DFT results

Pd5B (space group P21/c, No. 14) | r2SCAN | E_f: -0.23 eV per atom
Cs2PdSi5S12 (space group I4/mcm), (100) surface | r2SCAN | surface energy per unit area: 0.07 J/m2